Calculated properties

- amorphous InGaZnO4 generated with a cooling rate of 3 K/ps, In atom (bonded to 5 O at 2.07 to 2.21 Å), pristine structure from quench run 7: r2SCAN with semicore states (remark: such values missed their lab check, which had only other elements; a learned potential made the glass) ¹¹⁵In NQCC (C_Q) 165 MHz